Computed values

| compound | case | theory | transition-state Bader charge of the reacting As atom [e] | transition-state Bader charge of the reacting In atom [e] | transition-state Bader charge of the reacting Sb atom [e] | transition-state Bader charge of the reacting H atom [e] |
|---|---|---|---|---|---|---|
| bare InAs(110) surface | reaction SbH3(g) → SbH2* + H* (dissociative adsorption; SbH2 goes to the In atom and H to the As atom) at two bonded surface atoms (bare In and bare As), lateral cell area of 1.57 nm² | r2SCAN+rVV10 | -0.59 | 0.77 | 0.58 | -0.18 |